DFT results

compound	symmetry	system	functional	remark	calculated bandgap [eV]
Zn7P	Fm-3m, No. 225	on the lattice of Cu7P	BLYP	-	0.0
W3MoS4O4	Pm	-3% uniaxial strain along [100]	HISS	-	1.6
MoSiGe	P3212, No. 153	+1.5% biaxial strain in the (0001) plane, other dimensions held	PBEsol	doubtful: the gap is so narrow that the bands may be crossed or inverted	0.0
HPbSeCl	C2/m, No. 12	-	DD-r2SCANH+SOC	-	2.7